Q: What does DFT (PBEsol) give for NbRhAu (I4mm, no. 107)?
A: The minimum optical phonon frequency ω$_{min}$ at the Γ point (imaginary modes negative) is 121.4 1/cm.

Task: estimate the DFT (PBEsol) result for a neutral boron interstitial in Sc$_4$Rh$_2$CoPd (R-3m, no. 166) (32-atom supercell).
Answer: DOS near E$_F$ (about ±0.4 eV) 0.610 states/eV per atom